First-principles data

crystal, symmetry, system, method, remark, result
Zn4Se3S, P-43m, S on Zn's site, r²SCAN with HSE06 band edges, -, (-/2-) level relative to the valence band maximum 1.71 eV; (-/2-) level's depth below the conduction band minimum 0.87 eV
Ba2TiS4, No. 62, interstitial H, r²SCAN+rVV10 with HSE06 band edges, -, (+/-) level relative to the valence band maximum 1.96 eV; (+/-) level's depth below the conduction band minimum 1.00 eV
La3YO6, No. 148, "substitutional Cl on the O site, 18f site at (0.03, 0.21, 0.41)", r²SCAN with HSE06 band edges, -, (+/0) level relative to the valence band maximum 4.77 eV; donor ionization energy (+/0) 0.61 eV
ordered Cd0.5Zn0.5Se, No. 8, "missing Se atom, Wyckoff site 2a, x = 0.93, y = 0, z = 0.32", HSE06, further charges may be stable, (2+/0) level relative to the valence band maximum 1.27 eV; (2+/0) level's depth below the conduction band minimum 0.58 eV
diamond cubic silicon, -, pair made of a substitutional Zn impurity and a substitutional N impurity, r²SCAN, -, acceptor ionization energy (0/-) 0.09 eV
ordered Hf0.5Ti0.5O2, No. 2, native Ti interstitial, HSE06, further charges may be stable, (+/0) level relative to the valence band maximum 4.71 eV; donor ionization energy (+/0) 0.24 eV
Y4Ga2O9, No. 14, "missing Ga atom, Wyckoff position 4e at (0.09, 0.67, 0.39)", HSE06, further charges may be stable, (-/3-) level relative to the valence band maximum 2.48 eV; (-/3-) level's depth below the conduction band minimum 2.85 eV
AgBiF4, No. 123, substitutional Sr on the Ag site, r²SCAN with HSE06 band edges, -, (+/0) level relative to the valence band maximum 3.80 eV; donor ionization energy (+/0) 0.01 eV
InSbO4 (indium antimonate), No. 14, substitutional Si on the Sb site, HSE06, -, (2+/+) level relative to the valence band maximum 0.00 eV; (2+/+) level's depth below the conduction band minimum 2.74 eV; (+/0) level relative to the valence band maximum 0.97 eV; donor ionization energy (+/0) 1.77 eV; acceptor ionization energy (0/-) 1.06 eV; (0/-) level's depth below the conduction band minimum 1.68 eV
CdIn4P4Se, No. 160, missing Se atom, r²SCAN+rVV10 with HSE06 band edges, -, (2+/0) level relative to the valence band maximum 0.28 eV; (2+/0) level's depth below the conduction band minimum 0.97 eV
Ba2Si3O8 (dibarium trisilicate), No. 4, "substitutional F on the O site, Wyckoff site 2a, x = 0.15, y = 0.36, z = 0.35", r²SCAN with HSE06 band edges, -, (+/-) level relative to the valence band maximum 3.85 eV; (+/-) level's depth below the conduction band minimum 2.44 eV
CuP2Se, No. 61, substitutional Br on the Se site, DD-RSH-CAM, further charges may be stable, acceptor ionization energy (0/-) 0.88 eV; (0/-) level's depth below the conduction band minimum 0.63 eV
wurtzite zinc(II) oxide, No. 186, pair made of a native Zn interstitial and substitutional N on the O site, r²SCAN, -, (2+/+) level relative to the valence band maximum -0.41 eV
4H-silicon carbide, -, pair made of antisite Si on the C sublattice and substitutional Sc on the Si site, HSE06, Sc_Si–Si_C(+4) may not be converged, (4+/3+) level relative to the valence band maximum 0.21 eV; (4+/3+) level's depth below the conduction band minimum 2.93 eV
SrS2 (strontium disulfide), No. 140, substitutional N on the S site, r²SCAN with HSE06 band edges, -, (+/0) level relative to the valence band maximum 0.44 eV; donor ionization energy (+/0) 1.91 eV; acceptor ionization energy (0/-) 1.05 eV; (0/-) level's depth below the conduction band minimum 1.30 eV
Sr2CuGaO3S, P4/nmm, "F on O's site, site 2c at 0.25 0.25 0.57", r²SCAN with HSE06 band edges, -, (+/0) level relative to the valence band maximum 2.04 eV; donor ionization energy (+/0) 0.02 eV
rhombohedral antimony(III) telluride, -, substitutional Mg on the Sb site, HSE06, -, acceptor ionization energy (0/-) 0.00 eV; (0/-) level's depth below the conduction band minimum 0.45 eV
ordered Mg0.75Hg0.25Se, No. 31, native Mg interstitial, r²SCAN+rVV10 with HSE06 band edges, further charges may be stable, (2+/+) level relative to the valence band maximum 1.25 eV; (2+/+) level's depth below the conduction band minimum 1.32 eV; (+/0) level relative to the valence band maximum 1.37 eV; donor ionization energy (+/0) 1.20 eV
La3AgSiS7, P63, Zr on La's site, DD-RSH-CAM, further charges may be stable, (+/0) level relative to the valence band maximum 2.34 eV; donor ionization energy (+/0) 0.75 eV
pseudowollastonite-type barium germanate, -, "missing O atom, 8f site at (0.22, 0.41, 0.39)", r²SCAN with HSE06 band edges, further charges may be stable, (2+/+) level relative to the valence band maximum 1.13 eV; (2+/+) level's depth below the conduction band minimum 4.29 eV; (+/0) level relative to the valence band maximum 2.03 eV; donor ionization energy (+/0) 3.39 eV
SrIn2Se4, No. 70, "substitutional N on the Se site, site multiplicity 32, Wyckoff letter h, frac. coords 0.01 0.0 0.16", HSE06, -, acceptor ionization energy (0/-) 0.94 eV; (0/-) level's depth below the conduction band minimum 1.61 eV
SrSnS3, No. 62, missing Sn atom, r²SCAN with HSE06 band edges, -, (3+/2+) level relative to the valence band maximum 0.15 eV; (3+/2+) level's depth below the conduction band minimum 1.46 eV; (2+/0) level relative to the valence band maximum 0.84 eV; (2+/0) level's depth below the conduction band minimum 0.76 eV; (0/2-) level relative to the valence band maximum 1.30 eV; (0/2-) level's depth below the conduction band minimum 0.31 eV
Si2ON2, Cmc21, C on N's site, HSE06, -, (+/0) level relative to the valence band maximum 0.14 eV; donor ionization energy (+/0) 6.45 eV; acceptor ionization energy (0/-) 2.69 eV; (0/-) level's depth below the conduction band minimum 3.89 eV
Zn2OS, No. 122, antisite S on the Zn sublattice, r²SCAN with HSE06 band edges, further charges may be stable, (2+/0) level relative to the valence band maximum 1.04 eV; (2+/0) level's depth below the conduction band minimum 1.52 eV
AgZn2InTe4, No. 121, substitutional Li on the Zn site, r²SCAN+rVV10 with HSE06 band edges, -, acceptor ionization energy (0/-) 0.05 eV; (0/-) level's depth below the conduction band minimum 1.48 eV
Cu3GaAl2Se6, No. 5, substitutional Mg on the Ga site, r²SCAN with HSE06 band edges, -, acceptor ionization energy (0/-) 0.08 eV; (0/-) level's depth below the conduction band minimum 1.83 eV
ordered Mg0.2Cd0.8S, No. 82, substitutional Li on the Mg site, r²SCAN+rVV10 with HSE06 band edges, -, (+/0) level relative to the valence band maximum 0.38 eV; donor ionization energy (+/0) 2.21 eV; acceptor ionization energy (0/-) 0.45 eV; (0/-) level's depth below the conduction band minimum 2.13 eV
ordered In1.5Ga0.5O3, No. 148, native O interstitial, HSE06, -, (+/0) level relative to the valence band maximum 0.96 eV; donor ionization energy (+/0) 2.04 eV; (0/2-) level relative to the valence band maximum 2.97 eV; (0/2-) level's depth below the conduction band minimum 0.03 eV
ordered Ba0.5Sr0.5CuSeF, No. 99, substitutional Li on the Sr site, HSE06, -, acceptor ionization energy (0/-) 0.10 eV; (0/-) level's depth below the conduction band minimum 2.43 eV
chalcopyrite magnesium silicon arsenide, No. 122, substitutional Ni on the Mg site, HSE06, -, acceptor ionization energy (0/-) 1.11 eV; (0/-) level's depth below the conduction band minimum 0.70 eV
monoclinic hafnia, No. 14, pair made of substitutional Sr on the Hf site and substitutional Si on the Hf site, HSE06, some electrons of Si_Hf–Sr_Hf(-4) may be the host's own, (2-/4-) level relative to the valence band maximum 5.46 eV; (2-/4-) level's depth below the conduction band minimum 0.23 eV
ordered Mg0.5Zn0.5S, No. 26, native S interstitial, r²SCAN with HSE06 band edges, -, (2+/+) level relative to the valence band maximum 0.13 eV; (2+/+) level's depth below the conduction band minimum 3.75 eV; (+/0) level relative to the valence band maximum 0.57 eV; donor ionization energy (+/0) 3.31 eV; (0/2-) level relative to the valence band maximum 3.03 eV; (0/2-) level's depth below the conduction band minimum 0.85 eV